polar orthorhombic (Pca21) HfO2, clamped to the polar phase's (001) plane at -3% biaxial strain, in its own lowest orientation
functional: DFT (PBEsol)
remark: not checked against measurements
energy above the polar Pca2_1 film: -64.3 meV per formula unit

ZrO2 (polar orthorhombic Pca2₁) doped with Gd on 6.25% of the cation sublattice and charge-balanced by vacancies on 1.56% of O sites, clamped to the polar phase's (111) plane at -1% biaxial strain, in its own lowest orientation, one quasi-random Zr30Gd2O63 cell
functional: HSE06 on r2SCAN+rVV10 geometries
remark: not checked against measurements
energy above the polar Pca2_1 film: -0.7 meV per formula unit

polar o-phase of Hf0.5Zr0.5O2 (Pca2₁), clamped to the polar phase's (111) plane at +2% biaxial strain, in its own lowest orientation, one quasi-random Hf16Zr16O64 cell
functional: DFT (PBEsol)
remark: not checked against measurements
energy above the polar Pca2_1 film: 0.0 meV per formula unit

monoclinic ZrO2, space group P21/c, doped with strontium (3.12% of cation sites) and containing 1.56% compensating oxygen vacancies, clamped to the polar phase's (111) plane at +2% biaxial strain, in its own lowest orientation, one quasi-random Zr31SrO63 cell
functional: r2SCAN meta-GGA
remark: not checked against measurements
energy above the polar Pca2_1 film: -8.8 meV per formula unit

Ce-doped t-HfO2 (P42/nmc, 6.25% Ce on cation sites), clamped to the polar phase's (001) plane at +2% biaxial strain, in its own lowest orientation, one quasi-random Hf30Ce2O64 cell
functional: HSE06 on r2SCAN+rVV10 geometries
remark: the same calculation in r2SCAN+rVV10 missed its lab check; the tetragonal cell is distorted, and is tetragonal only on average
energy above the polar Pca2_1 film: -21.4 meV per formula unit

Ti-doped m-HfO2 (P21/c), 6.25 cat% Ti, clamped to the polar phase's (111) plane at +2% biaxial strain, in its own lowest orientation, one quasi-random Hf30Ti2O64 cell
functional: DFT (PBEsol)
remark: not checked against measurements
energy above the polar Pca2_1 film: -21.4 meV per formula unit

Ca-doped antipolar orthorhombic Pbca ZrO2 with 3.12% Ca on the cation sites and 1.56% charge-compensating O vacancies on the O sites, clamped to the polar phase's (111) plane at +3% biaxial strain, in its own lowest orientation, one quasi-random Zr31CaO63 cell
functional: HSE06 on r2SCAN+rVV10 geometries
remark: not checked against measurements
energy above the polar Pca2_1 film: 13.3 meV per formula unit

Ca-doped antipolar orthorhombic Pbca HfO2 with 3.12% Ca on the cation sites and 1.56% charge-compensating O vacancies on the O sites, clamped to the polar phase's (001) plane at 0% biaxial strain, in its own lowest orientation, one quasi-random Hf31CaO63 cell
functional: HSE06 on r2SCAN+rVV10 geometries
remark: not checked against measurements
energy above the polar Pca2_1 film: -13.0 meV per formula unit

tetragonal (P42/nmc) Hf0.5Zr0.5O2 with Sc on 6.25% of the cation sites and compensating vacancies on 1.56% of the O sites, clamped to the polar phase's (111) plane at -1% biaxial strain, in its own lowest orientation, one quasi-random Hf15Zr15Sc2O63 cell
functional: HSE06 on r2SCAN+rVV10 geometries
remark: the same calculation in r2SCAN+rVV10 missed its lab check
energy above the polar Pca2_1 film: 29.2 meV per formula unit

ZrO2 (polar orthorhombic Pca2₁) doped with Al on 6.25% of the cation sublattice and charge-balanced by vacancies on 1.56% of O sites, clamped to the polar phase's (111) plane at +1% biaxial strain, in its own lowest orientation, one quasi-random Zr30Al2O63 cell
functional: DFT (PBEsol)
remark: not checked against measurements
energy above the polar Pca2_1 film: 0.0 meV per formula unit

tetragonal (P42/nmc) Hf0.5Zr0.5O2 with Ti on 6.25% of the cation sites, clamped to the polar phase's (111) plane at +3% biaxial strain, in its own lowest orientation, one quasi-random Hf15Zr15Ti2O64 cell
functional: HSE06 on r2SCAN+rVV10 geometries
remark: the same calculation in r2SCAN+rVV10 missed its lab check; the tetragonal cell is distorted, and is tetragonal only on average
energy above the polar Pca2_1 film: -2.8 meV per formula unit

polar orthorhombic (Pca21) HfO2 with uncompensated vacancies on 1.56% of the O sites, clamped to the polar phase's (111) plane at 0% biaxial strain, in its own lowest orientation, Hf32O63 cell
functional: r2SCAN meta-GGA
remark: not checked against measurements
energy above the polar Pca2_1 film: 0.0 meV per formula unit